NbSn₂Te₃SSe₂ [Cm] | rev-vdW-DF2 (remark: doubtful: it includes the strain energy of another functional's geometry) | enthalpy of formation: -0.34 eV/atom